Simulation summary

Compound, Space group, Theory, Remark, low-frequency dielectric constant
HfZrSiGeO8, #119, GGA-PBEsol, -, 13.5
Be2Zn2Te3S, Cm, GGA-PBEsol, -, 10.7
Al2Si2SO5, #8, GGA-PBEsol, -, 9.0
LuAlTa2O8, P2, GGA-PBEsol, -, 21.2
RbVN2 (rubidium vanadium nitride), #227, r2SCAN+D3(BJ), doubtful, 50.1
BeCd2SeTe2, #44, GGA-PBEsol, doubtful, 11.7
CsCaAt3, #63, GGA-PBEsol, -, 7.5
NaAg3ZrSeS3, #160, GAM, -, 8.2